monoclinic YSbS3 in P21/m was studied in r²SCAN+rVV10, where its elastic constant (C44) equals 36.4 GPa, its elastic constant (C55) equals 30.4 GPa, its elastic constant (C66) equals 41.4 GPa, its elastic constant (C15) equals 4.4 GPa, its elastic constant (C25) equals -2.8 GPa and its elastic constant (C35) equals -4.5 GPa. Within DFT-r2SCAN, kurgantaite SrCaB5O9Cl·H2O is found to have an elastic constant (C44) of 29.4 GPa, an elastic constant (C55) of 63.2 GPa, an elastic constant (C66) of 62.4 GPa, an elastic constant (C14) of -1.7 GPa, an elastic constant (C15) of 4.9 GPa and an elastic constant (C16) of -9.7 GPa. tetragonal lanthanum rhodium iridium phosphide (LaRhIrP2) in P4/nmm was studied in DFT-r2SCAN, where its elastic constant (C11) equals 275 GPa, its elastic constant (C12) equals 120 GPa, its elastic constant (C13) equals 128 GPa, its elastic constant (C33) equals 262 GPa, its elastic constant (C44) equals 88.1 GPa and its elastic constant (C66) equals 65.1 GPa. CrSO4·3H2O in Cc was studied in r²SCAN+U, where its elastic constant (C11) equals 53.3 GPa, its elastic constant (C12) equals 27.3 GPa, its elastic constant (C13) equals 31.3 GPa, its elastic constant (C22) equals 60.7 GPa, its elastic constant (C23) equals 28.6 GPa and its elastic constant (C33) equals 106 GPa. Within DFT-r2SCAN, hexagonal Dy-Hg compound DyHg3 in P63/mmc is found to have an elastic constant (C11) of 91.4 GPa, an elastic constant (C12) of 64.0 GPa, an elastic constant (C13) of 53.4 GPa, an elastic constant (C33) of 120 GPa and an elastic constant (C44) of 21.1 GPa. Within r²SCAN+U, ZnNiAlO4 in C2/c is found to have an elastic constant (C46) of -2.2 GPa. Within DFT-r2SCAN, monoclinic Fe-Ni compound Fe2Ni3 in C2/m is found to have an elastic constant (C44) of 107 GPa, an elastic constant (C55) of 75.9 GPa, an elastic constant (C66) of 135 GPa, an elastic constant (C15) of 30.9 GPa, an elastic constant (C25) of -17.4 GPa and an elastic constant (C35) of -25.8 GPa. Within DFT-r2SCAN, NiIr2Zn4 in I4/mmm is found to have an elastic constant (C11) of 216 GPa, an elastic constant (C12) of 142 GPa, an elastic constant (C13) of 144 GPa, an elastic constant (C33) of 273 GPa, an elastic constant (C44) of 111 GPa and an elastic constant (C66) of 115 GPa. Within DFT-r2SCAN, Y2Pt8B in Amm2 is found to have an elastic constant (C44) of 46.0 GPa, an elastic constant (C55) of 55.6 GPa and an elastic constant (C66) of 106 GPa. CuMnGaS3 in Cm was studied in DFT-r2SCAN, where its elastic constant (C46) equals -7.6 GPa. Within r²SCAN+rVV10, triclinic LiC5H3O4N2·H2O in P1 is found to have an elastic constant (C24) of 8.7 GPa, an elastic constant (C25) of 5.5 GPa, an elastic constant (C26) of 22.1 GPa, an elastic constant (C34) of 19.1 GPa, an elastic constant (C35) of -8.9 GPa and an elastic constant (C36) of 4.8 GPa. Within DFT-r2SCAN, Ag5BiF8 in I-4m2 is found to have an elastic constant (C11) of 93.4 GPa, an elastic constant (C12) of 68.8 GPa, an elastic constant (C13) of 70.9 GPa, an elastic constant (C33) of 125 GPa, an elastic constant (C44) of 4.8 GPa and an elastic constant (C66) of 9.5 GPa. Within r²SCAN+rVV10, C10H16N2S2 in C2/c is found to have an elastic constant (C44) of 5.3 GPa, an elastic constant (C55) of 9.2 GPa, an elastic constant (C66) of 6.6 GPa, an elastic constant (C15) of 0.6 GPa, an elastic constant (C25) of 3.9 GPa and an elastic constant (C35) of -0.9 GPa. Within r²SCAN+rVV10, monoclinic Gd(NO3)3 in P21/c is found to have an elastic constant (C46) of -1.0 GPa. YFeCo2 in R-3m was studied in DFT-r2SCAN, where its elastic constant (C11) equals 174 GPa, its elastic constant (C12) equals 109 GPa, its elastic constant (C13) equals 87.8 GPa, its elastic constant (C33) equals 229 GPa, its elastic constant (C44) equals 53.5 GPa and its elastic constant (C14) equals 11.6 GPa. Zn(NO3)2 in Pa-3 was studied in DFT-r2SCAN, where its elastic constant (C11) equals 57.8 GPa, its elastic constant (C12) equals 45.5 GPa and its elastic constant (C44) equals 22.7 GPa. Within DFT-r2SCAN, hexagonal Rh-Zn compound RhZn15 in P-6m2 is found to have an elastic constant (C11) of 163 GPa, an elastic constant (C12) of 71.4 GPa, an elastic constant (C13) of 78.6 GPa, an elastic constant (C33) of 188 GPa and an elastic constant (C44) of 54.5 GPa. Within DFT-r2SCAN, monoclinic lanthanum niobium nitride (La2Nb2N3) in C2/m is found to have an elastic constant (C11) of 235 GPa, an elastic constant (C12) of 108 GPa, an elastic constant (C13) of 102 GPa, an elastic constant (C22) of 215 GPa, an elastic constant (C23) of 64.4 GPa and an elastic constant (C33) of 245 GPa. triclinic Ba-Sr-Ca compound Ba5Sr4Ca3 in P-1 was studied in DFT-r2SCAN, where its elastic constant (C11) equals 19.3 GPa, its elastic constant (C12) equals 5.3 GPa, its elastic constant (C13) equals 7.6 GPa, its elastic constant (C22) equals 24.6 GPa, its elastic constant (C23) equals 2.7 GPa and its elastic constant (C33) equals 24.9 GPa. Within r²SCAN+rVV10, La2YZrAs4 in P2/m is found to have an elastic constant (C46) of 24.6 GPa. MgCr2O2(PO4)2 in P1 was studied in r²SCAN+U, where its elastic constant (C11) equals 218 GPa, its elastic constant (C12) equals 63.0 GPa, its elastic constant (C13) equals 67.4 GPa, its elastic constant (C22) equals 206 GPa, its elastic constant (C23) equals 77.9 GPa and its elastic constant (C33) equals 252 GPa. Within DFT-r2SCAN, Y6SnP2S3 in C2/m is found to have an elastic constant (C46) of -11.2 GPa. trigonal BaGeMoO6 in P312 was studied in DFT-r2SCAN, where its elastic constant (C11) equals 216 GPa, its elastic constant (C12) equals 118 GPa, its elastic constant (C13) equals 54.1 GPa, its elastic constant (C33) equals 112 GPa, its elastic constant (C44) equals 33.7 GPa and its elastic constant (C15) equals 21.2 GPa. Within r²SCAN+rVV10, tetragonal copper gold indium telluride (CuAu2InTe4) in I-42m is found to have an elastic constant (C11) of 64.0 GPa, an elastic constant (C12) of 55.9 GPa, an elastic constant (C13) of 55.2 GPa, an elastic constant (C33) of 75.8 GPa, an elastic constant (C44) of 18.0 GPa and an elastic constant (C66) of 16.5 GPa.